According to PBE+D3(BJ), a neutral Cu interstitial in NbSSe (space group P3m1) (36-atom cell, from the pure elements) has a defect formation energy of -0.49 eV.
At the PBEsol+D3 level, a V(Sb)⁰ center in BaO₆Sb₂ (space group No. 162) (27-atom cell, from the pure elements) (remark: doubtful: it includes the strain energy of another functional's geometry) shows a defect formation energy of 13.83 eV.